CdCl2 [R-3m], sheet, 5 layers by r2SCAN+D3(BJ) => E$_{vac}$ − E$_{VBM}$ 8.30 eV
FeCuSe$_2$ [P-42m] by r2SCAN+rVV10 => maximum local spin moment 3.439 Bohr magnetons